an O vacancy with added 2 F near the interface of Si4O5N2 on Si(001), 4.7 Å into the amorphous Si4O5N2 from interface 1 / hybrid DFT (HSE06) (remark: one site in one model; its depth differs with its charge; not checked against measurements) / energy released on binding 2 free F atoms at constant charge 0: 12.50 eV / binding energy relative to 2 free F atoms (positive if bound), Fermi level at mid-gap of Si: 12.50 eV / binding energy vs. 2 free F atoms (bound if > 0), Fermi energy at the conduction-band minimum of Si: 12.50 eV
O vacancy with 2 added F atoms near the amorphous HfO2/amorphous Al2O3 interface, 0.1 Å into the amorphous Al2O3 from interface 1 / DFT (r2SCAN) (remark: one site in one model; the defect moves or rebonds away from this site; a lower structure may be missing; includes a wider rearrangement of the stack; its depth differs with its charge; not checked against measurements) / energy released on binding 2 free F atoms at constant charge +2: 6.50 eV / energy required to remove 2 F as free atoms, with E_F at the VBM of amorphous HfO2: 6.50 eV / binding energy of 2 F relative to free atoms (positive = bound), with the Fermi level at midgap of amorphous HfO2: 9.98 eV